L12 HfIr$_{3}$, yttrium incorporated on the hafnium sublattice, 1/8 substitution by LDA (remark: doubtful: it includes the strain energy of another functional's geometry) → substitution energy 1.72 eV
stannite-type copper cadmium tin selenide, indium incorporated on the tin sublattice, 1/4 substitution by PBEsol → substitution energy -0.27 eV